Calculated properties

Task: estimate the DFT (PBE) result for monoclinic Co3IrSiGe (space group No. 6).
Answer: average of the 13 shortest interatomic distances from the Ir site 2.647 angstrom

Q: What does DFT (PBE) give for monoclinic IrPdGe2 (space group No. 4)?
A: The average of the 13 shortest interatomic distances from the Ir site is 2.857 angstrom.